Calculated properties

Formula & Symmetry & System & Theory & Remark & Formation energy change ΔE$_{form}$ of the defect in charge state 0 for a +1.5% hydrostatic change in cell volume [meV] & ΔE$_{form}$ (+2% biaxial strain, (001) plane, q = 0) [meV] \\
\hline
zinc blende GaSb & F-43m, cubic & antimony-on-gallium antisite defect, lowest-energy configuration for each charge state & HSE06 & a charge isn't stable at this strain; not checked against measurements & -120 & -205 \\